| compound | space group | system | functional | remark | result | expt. |
|---|---|---|---|---|---|---|
| Pb5Se6 | C2/m | on the lattice of Sn5Se6 | DFT-r2SCAN | - | density of states within about 0.4 eV of the Fermi level 0.490 states/eV per atom | - |
| Nb3Ru5Ni4 | Pmmm | -3% biaxial strain in the (100) plane, other dimensions held | DFT-r2SCAN | - | density of states within about 0.4 eV of the Fermi level 0.724 states/eV per atom; energy relative to the unstrained cell 47.77 meV/atom; mean in-plane stress, positive in tension -20.55 GPa | - |
| Sc2MnAgC | P4/mmm | +2.25% shear strain between [001] and [110] | DFT-PBEsol | - | density of states within about 0.4 eV of the Fermi level 0.732 states/eV per atom; largest spin moment on one atom 2.212 μB; energy relative to the unstrained cell 1.465 meV/atom; shear stress 1.337 GPa | - |
| C14 TaCo2 | - | -0.5% biaxial strain in the (0001) plane | mBEEF | - | density of states within about 0.4 eV of the Fermi level 1.272 states/eV per atom | - |
| Ge10Sn3SiC2 | Cm | - | OFR2 | - | density of states within about 0.4 eV of the Fermi level 0.153 states/eV per atom | - |
| Sc4PSeS2 | P2/m | - | BLYP | - | density of states within about 0.4 eV of the Fermi level 0.486 states/eV per atom | - |
| Ba3LaTa4Ir4 | I4mm | - | SG4 | - | density of states within about 0.4 eV of the Fermi level 0.911 states/eV per atom | - |
| SnCd5SeTe5 | Cm | - | DFT-r2SCAN | - | density of states within about 0.4 eV of the Fermi level 0.210 states/eV per atom | - |
| NiPdZn10 | Imm2 | +0.75% uniaxial strain along [010] | DFT-HSE06 | - | density of states within about 0.4 eV of the Fermi level 0.240 states/eV per atom; energy relative to the unstrained cell 0.384 meV/atom; uniaxial stress, positive in tension 0.929 GPa | - |
| Ge5Si8C | R3m | -1% biaxial strain in the (0001) plane | vdW-DF | - | density of states within about 0.4 eV of the Fermi level 0.056 states/eV per atom; energy relative to the unstrained cell 2.253 meV/atom; mean in-plane stress, positive in tension -1.784 GPa | - |
| FeCo2Al3 | I4/mmm | - | DFT-r2SCAN | doubtful: the average over energy may be far from the value at the Fermi level itself, and can even change the other way | density of states within about 0.4 eV of the Fermi level 0.537 states/eV per atom | - |
| silver gallium telluride (AgGaTe2) | Amm2 | - | DFT-HSE06 | - | density of states within about 0.4 eV of the Fermi level 0.153 states/eV per atom | - |
| Al8N4P2SbAs | Cm | - | DFT-HSE06 | - | density of states within about 0.4 eV of the Fermi level 0.139 states/eV per atom | - |
| Sr3CaNi4O8 | Pm | - | DFT-PBEsol | - | density of states within about 0.4 eV of the Fermi level 0.465 states/eV per atom; spin polarisation near the Fermi level -38.26 %; largest spin moment on one atom 1.108 μB | - |
| α′-FeCo | - | - | SCAN+rVV10 | - | density of states within about 0.4 eV of the Fermi level 0.464 states/eV per atom; spin polarisation near the Fermi level -42.00 %; largest spin moment on one atom 2.982 μB | ordered moment = 2.9 μB (for Fe, ordered alloy, neutron diffraction and magnetometer) |
| Y2ScZn6Al6 | Fmmm | +2.4% uniaxial strain along [001] | HISS | - | density of states within about 0.4 eV of the Fermi level 0.221 states/eV per atom; energy relative to the unstrained cell 4.990 meV/atom; uniaxial stress, positive in tension 3.366 GPa | - |
| LiNbIrAl | P-42m | +0.8% biaxial strain in the (100) plane | DFT-PBEsol | - | density of states within about 0.4 eV of the Fermi level 0.263 states/eV per atom; energy relative to the unstrained cell 1.360 meV/atom; mean in-plane stress, positive in tension 1.837 GPa | - |
| GeIrSi | Pnma | - | DFT-r2SCAN | - | density of states within about 0.4 eV of the Fermi level 0.344 states/eV per atom | - |
| Ag3AlS4 | Amm2 | - | DFT-PBEsol | - | density of states within about 0.4 eV of the Fermi level 0.523 states/eV per atom; energy relative to the I-42m order 8.899 meV/atom | - |
| SrScS2 | Imma | P-1 order | MVS | - | density of states within about 0.4 eV of the Fermi level 0.423 states/eV per atom | - |
| C14 TiCr2 | - | at 9 GPa | DFT-r2SCAN | - | density of states within about 0.4 eV of the Fermi level 0.645 states/eV per atom | - |
| Mg2GdNi9 | R-3m | - | DFT-PBEsol | - | density of states within about 0.4 eV of the Fermi level 1.071 states/eV per atom; spin polarisation near the Fermi level 16.69 %; largest spin moment on one atom 6.808 μB | - |
| Sc8AsP5S2 | Immm | - | DFT-PBEsol | - | density of states within about 0.4 eV of the Fermi level 0.244 states/eV per atom | - |
| TiV3S2Se4Te2 | P3m1 | - | SOGGA | - | density of states within about 0.4 eV of the Fermi level 0.666 states/eV per atom; spin polarisation near the Fermi level -14.99 %; largest spin moment on one atom 0.865 μB | - |
| CoPt7Ge4 | Pm | - | DFT-r2SCAN | - | density of states within about 0.4 eV of the Fermi level 0.350 states/eV per atom | - |
| niobium disulphide (NbS2) | P63/mmc | - | r²SCAN+D3(BJ) | - | density of states within about 0.4 eV of the Fermi level 0.575 states/eV per atom | - |
| ZrMo2Se8 | C2/m | - | HLE17 | - | density of states within about 0.4 eV of the Fermi level 0.566 states/eV per atom | - |
| TiVSn2S8 | P-3m1 | -3.6% biaxial strain in the (0001) plane, other dimensions held | PBEsol+SOC | - | density of states within about 0.4 eV of the Fermi level 0.289 states/eV per atom; largest spin moment on one atom 1.079 μB; largest orbital moment on one atom, in size 0.010 μB | - |
| CrTa4NbSi6 | P2/m | - | DFT-HSE06 | - | density of states within about 0.4 eV of the Fermi level 0.396 states/eV per atom; spin polarisation near the Fermi level 1.62 %; largest spin moment on one atom 3.261 μB | - |
| V3Re4 | R-3 | - | DFT-r2SCAN | - | density of states within about 0.4 eV of the Fermi level 0.635 states/eV per atom | - |
| YScTe4 | C2/c | - | mBEEF | - | density of states within about 0.4 eV of the Fermi level 0.285 states/eV per atom | - |
| HfZrTi2Pd4Cu4Ga4 | I-42m | - | OFR2 | - | density of states within about 0.4 eV of the Fermi level 0.432 states/eV per atom | - |